Calculated properties

crystal	symmetry	system	functional	result
MgSn3O4	Cmcm	-	PBEsol	frequency of the lowest Γ-point optical mode (negative values denote imaginary frequencies) -118.3 cm-1
WMo3S8	P-6m2	+2.25% shear strain between [1-100] and [0001]	rVV10	frequency of the lowest Γ-point optical mode (negative values denote imaginary frequencies) 15.80 cm-1
hexagonal LiO	P63/mmc	-	PBEsol	frequency of the lowest Γ-point optical mode (negative values denote imaginary frequencies) 134.4 cm-1
MgZn2SSe2	Cmc2_1	-	PBEsol	frequency of the lowest Γ-point optical mode (negative values denote imaginary frequencies) 55.38 cm-1; average high-frequency dielectric constant 5.963; n∞ (orientational average) 2.442